{"formula": "GeSc₅Te₄", "sg": "I4/m, No. 87", "xc": "r²SCAN", "shear modulus G [GPa]": 38, "elastic modulus (E) [GPa]": 95}